Computed values

α-TeO2 (space group P41212), (101) surface, 12.2 Å film
functional: DFT (PBEsol)
surface energy per unit area: 0.4 J/m^2